Calculated properties

1. γ-InSe (R3m): MACE-MPA-0+D3(BJ) (machine-learned potential) average volume per atom 30.2 Å3/atom
2. InSbSe2 (C2/m, No. 12): HSE06 (remark: doubtful: it includes the strain energy of another functional's geometry) formation enthalpy -0.40 eV per atom
3. C12H12Cl4N2Pd (P-1, No. 2): rev-vdW-DF2 (remark: doubtful: it includes the strain energy of another functional's geometry) formation enthalpy -0.19 eV per atom
4. LaMnIn5 (P4/mmm), -1% biaxial strain in the (100) plane: PBEsol average volume per atom 23.3 Å3/atom